Crystal & Symmetry & Functional & Remark & Calculated band gap [eV] \\
\hline
YB6 & Pm-3m & vdW-DF-cx & - & 0.0 \\
tetragonal CaBi$_4$O$_6$Br$_2$ & I4/mmm, No. 139 & HSE06+D3(BJ) & doubtful & 0.6 \\